Mg1 Na1 Sb1 (space group P4/nmm, no. 129) / DFT-PBE / theoretical smallest direct band-gap energy E_g,dir: 1.13 eV
Ba1 O4 Rh2 (space group P2₁/m, no. 11) / DFT-r2SCAN / theoretical smallest direct band-gap energy E_g,dir: 1.88 eV
ZnFeCrO4 (space group Imma) / r2SCANh / theoretical smallest direct band-gap energy E_g,dir: 2.06 eV / mass density: 5.40 g/cm3
RbAgBi2Se4 (space group R3m) / DFT-HSE06 / theoretical smallest direct band-gap energy E_g,dir: 0.99 eV
SrSO₄·H₂O (space group C2/c, no. 15) / r2SCAN+rVV10 / theoretical smallest direct band-gap energy E_g,dir: 5.65 eV
iron sesquioxide (Fe₂O₃) (space group R3m, no. 160) / r2SCAN+U / theoretical smallest direct band-gap energy E_g,dir: 1.94 eV [experimental value: Fe2O3 (corundum, R-3c): smallest direct gap = 2.58 eV (photoelectrochemical spectral response)]
scheelite scandium orthophosphate / DFT-r2SCAN / theoretical smallest direct band-gap energy E_g,dir: 4.74 eV
Ag2 Cl6 Ti1 (space group R-3, no. 148) / DFT-HSE06 / theoretical smallest direct band-gap energy E_g,dir: 2.81 eV